[Ni(CO$_3$)(H$_2$O)$_4$] (solvent: water), distorted octahedral, triplet, ligand bound by 2 O; ligand, in any protonation state: carbonate by B3LYP-D4/C-PCM with no outer waters -> bond length from Ni to the ligand's O 2.058 Å, shortest bond length from Ni to water 2.107 Å, longest bond length from Ni to water 2.120 Å